We ran SevenNet-l3i5 (machine-learned potential) on AlGaIn2P4 [P-4m2] and found that its volume is 23.5 Å³/atom.
We ran PET-MAD-S 1.6 (machine-learned potential) on InScYN3 [P3m1] and found that its volume is 12.8 Å³/atom.